Simulation summary

Boltzmann equation in PET-OMat, on a structure that the potential relaxed and DFT didn't, with Ti's mass set to 178.5 run on BiMnTiO5 (space group Pbam), temperature: 300, mass of: Ti, mass: 178.5 finished: wave-like tunneling fraction of κL at room temperature from the Boltzmann transport equation with a machine learning potential and one element's atomic mass altered = 35.17 %, Γ_4ph/Γ_total of heat-carrying modes (300 K, MLIP-based BTE, modified mass for one element) = 14.9 %, phonon mean free path at 50% cumulative lattice thermal conductivity at room temperature (BTE, machine-learning potential, one element's mass changed) = 3.1 nm, a-axis phonon thermal conductivity κph at room temperature (Boltzmann transport, machine-learned force field, one element's mass artificially changed) = 1.58 W/(m·K), BTE-calculated LTC along the b axis at room temperature using a machine-learned force field with one element assigned a different mass = 1.48 W/(m·K), MLIP-based κph parallel to c at room temperature from the Peierls–Boltzmann equation, with one element assigned a different atomic mass = 2.03 W/(m·K)
r²SCAN run on Fe4N (space group I4/mmm), (112) surface finished: E_vac − EF = 5.11 eV
GGA-PBEsol run on tetragonal Ta13Nb2 (space group No. 136), (221) face finished: surface energy σ = 2.85 J/m^2
r²SCAN+rVV10 run on tetragonal Hg2Cd2ZnTe5 (space group No. 119) finished: max. principal κL (300 K, BTE, r2SCAN) = 0.86 W/(m·K)
r²SCAN+U run on Li4CrVO6 (space group C2) finished: enthalpy of formation = -2.38 eV atom⁻¹
r²SCAN+D4 run on Nb3TeI7 (space group P63mc) finished: net spin moment = 0.00 μB/atom
r²SCAN run on tetragonal Pr4W8Si8C3 (space group No. 123), (103) face finished: surface energy σ = 1.78 J/m^2
r²SCAN+DMFT at 600 K with a fixed double counting, paramagnetic, with an assumed rate for phonons run on tetragonal YFe2B2 (space group No. 139), double counting: fixed, bands: r2scan, kelvin: 600 finished: electrical resistivity at 600 K from dynamical mean-field theory = 74 uOhm cm
r²SCAN run on Pa2SnN2 (space group I4/mmm) finished: shear modulus μ = 51 GPa, Young's modulus (Y) = 134 GPa
r²SCAN run on chalcopyrite copper aluminum telluride finished: optical dielectric constant calculated with r2SCAN = 8.57
r²SCAN run on hexagonal K7Na2LiTe (space group No. 187) finished: mass density = 1.15 g/cm^3, energy relative to competing phases = 88 meV per atom, cohesion energy = 1.35 eV atom⁻¹, density of states at the Fermi level = 0.61 per eV per atom
r²SCAN run on triclinic YScTe2Se2 (space group No. 2) finished: mean atomic volume = 27.9 Å^3/atom
HSE run on cubic BaCaAlTaO6 (space group No. 216) finished: theoretical electronic band gap = 5.18 eV
HSEsol run on rhombohedral SrHg3Ti4O12 (space group No. 146) finished: net spin moment = 0.00 μB/atom
Boltzmann equation in r²SCAN run on orthorhombic Th3As4 (space group No. 62) finished: Wigner coherence term as a fraction of the total lattice thermal conductivity at room temperature (r2SCAN, Boltzmann transport) = 9.64 %, r2SCAN BTE mode-averaged phonon linewidth normalized by frequency at room temperature = 1.53 %
r²SCAN run on Pd2AgZn (space group P4/mmm), (110) surface finished: E_vac − EF = 4.60 eV
r²SCAN run on HfSnGeO6 (space group Pna21) finished: mass density = 7.83 g/cm^3, energy relative to competing phases = 51 meV per atom, cohesion energy = 5.85 eV atom⁻¹
r²SCAN run on tetragonal Mg4In (space group No. 87) finished: bulk elastic modulus = 43 GPa
r²SCAN run on alpha-trizinc bis(orthophosphate) finished: mass density = 3.83 g/cm^3, energy relative to competing phases = -20 meV per atom [experimental value: density 3.83 g/cm³ (monoclinic)]
r²SCAN run on FeSe2 (space group Pa-3), (111) surface, no spin finished: surface energy σ = 1.20 J/m^2
GGA-PBEsol run on hexagonal Rh2Ir (space group No. 194) finished: mean atomic volume = 13.7 Å^3/atom
r²SCAN, of the electrons alone, at long wavelengths run on orthorhombic LiInTe2 (lithium indium ditelluride) (space group No. 26) finished: birefringence = 0.122, optical refractive index = 2.528
r²SCAN run on cubic ThAu2Sn (space group No. 225) finished: bulk elastic modulus = 110 GPa
r²SCAN+rVV10 run on cubic CsSn2Cl6 (space group No. 225) finished: net spin moment = 0.00 μB/atom
r²SCAN run on tetragonal BiMgAlS4 (space group No. 126) finished: static k value = 26.0
HSE run on orthorhombic Al2SnO5 (space group No. 55) finished: theoretical min. direct gap = 3.66 eV, theoretical E_gap with SO coupling = 3.66 eV
r²SCAN run on cubic NiBeSi (space group No. 216), (111) face, without spin polarization finished: surface energy σ = 1.28 J/m^2
anisotropic Eliashberg theory in r²SCAN run on YRuSi3 (space group I4mm), spin-orbit: if heavy finished: superconducting transition temperature from anisotropic Eliashberg theory in r2SCAN, including any correction for spin-orbit coupling = 4.0 K
r²SCAN+DMFT at 600 K with no U on the anions, paramagnetic, at long wavelengths run on orthorhombic Nb2VO4 (space group No. 58), double counting: following, bands: r2scan, kelvin: 600, wavelength: 633 finished: long-wavelength index of refraction from dynamical mean-field theory = 3.03
r²SCAN+rVV10 run on triclinic Li2W4O8I3Br7 (space group No. 2) finished: theoretical min. direct gap = 0.41 eV
r²SCAN run on Sr4TiTa3O12 (space group Im-3m) finished: width of the spectral range with hyperbolic behavior = 0.00 eV, lowest principal plasma energy = 4.31 eV, ratio of the second-largest to the largest principal plasma energy = 1, ΔR between polarizations at 633 nm = 0 points, imaginary part of the interband dielectric function averaged over 800–2500 nm = 0.2
r²SCAN run on cubic Sc6Al2N (space group No. 225), (110) face finished: surface energy σ = 1.57 J/m^2